When Al₈P₂As₄BiSb [I4̄2m] is calculated with PBEsol (remark: doubtful), the orientationally averaged effective hole mass (harmonic average) is 0.378 m₀. When TiMoCo₅Pt [Pmm2] is calculated with r2SCAN, the average DOS within approximately ±0.2 eV of the Fermi level is 0.828 states/eV per atom, the isotropic shear modulus μ (Hill approximation) is 151.1 GPa, the E_Hill is 380.5 GPa, the Poisson's ratio νH in the Hill approximation is 0.259, the longitudinal sound velocity vl (polycrystalline) is 6.469 km s⁻¹ and the transverse elastic wave velocity in the polycrystal is 3.689 km s⁻¹. We ran HSE06 on ordered CrTeCl₀.₅I₀.₅ [Pmm2] and found that its magnetic moment is 1.01 μB/atom. When C₁₆H₂₀S₂ [P1̄] (under an applied pressure of 1 GPa) is calculated with DSH, the calculated minimum direct band gap is 4.470 eV. We ran HSE06 on Ti₂Ir₃Ru₃ [P3̄m1] and found that its lowest optical-branch frequency at the BZ center (negative for an imaginary mode) is 79.73 cm⁻¹. When MgHg₂Zn₃Te₆ [Pmm2] (under an applied pressure of 2 GPa) is calculated with DD-RSH-CAM, the calculated minimum direct band gap is 1.577 eV. We ran PBEsol on GaAl4As5 [I-4m2] and found that its atomic volume is 22.9 A^3/atom. We ran PBEsol on V₄N [Pm3̄m] and found that its ΔEf is -0.55 eV/atom. When CaCuO₂ [Cmmm] (+1% strain applied along the [001] axis) is calculated with r2SCAN, the longest O–neighbour distance in the first coordination sphere is 1.950 angstrom and the mean ε_trans is -0.068 %. When rutile TaO₂ [P4₂/mnm] (ε_biax = -2.4% in the (110) plane) is calculated with PET-MAD-S 1.6 (machine-learned potential), the E(ε) − E(0) is 28.00 meV/atom and the average of the two in-plane principal stresses (tension taken as positive) is -17.46 GPa. When Pb₄SnS₃Se₂ [I4/mmm] (+2% strain applied along the [110] axis) is calculated with N12, the E(ε) − E(0) is 3.574 meV/atom and the stress along the uniaxial loading direction (positive for tension) is 2.179 GPa. We ran SevenNet-l3i5 (machine-learned potential) on AgTlO2 [R-3m] (+2.4% biaxial strain in the (11-20) plane) and found that its atomic volume is 17.5 A^3/atom.